crystal  symmetry  case  theory  remark  result  measured
orthorhombic Ga1 Hg1 In1 Te4  Aem2  -  GGA-PBEsol  doubtful: the gap is so narrow that the bands may be inverted  hole effective mass (harmonic mean over directions) 0.420 m0  -
NiAgCu2  P21/m  -  GGA-PBEsol  -  distance from silver to the closest atom in its first coordination shell 2.623 Å; distance from Ag to its farthest first-shell neighbor 2.707 Å  -
rhombohedral ordered Cs$_{0.5}$Na$_{0.5}$F  R-3m  -  GGA-PBE  without LO-TO splitting  top zone-centre optical mode 254 cm-1  -
monoclinic ordered WS$_{1.25}$Se$_{0.75}$  Pm  +3% biaxial strain in the (001) plane  SCAN  -  hole effective mass (harmonic mean over directions) 0.648 m0  -
tetragonal Cd1 O2 Sn1  P4/nmm  at 1.5 GPa  r2SCAN+rVV10  -  hole effective mass (harmonic mean over directions) 0.601 m0  -
monoclinic Ag2 Al1 Cu1  C2/c  -  PBEsol+D3  -  density of electronic states g(E) within roughly 0.4 eV on either side of the Fermi level 0.272 states/eV per atom  -
h-BN  -  -  rev-vdW-DF2  -  K$_0$ 138 GPa  bulk modulus 36.5 GPa (hexagonal)
tetragonal Al1 Te2 Tl1  I4/mcm  -  DFT-LDA  -  formation energy -0.40 eV/atom  -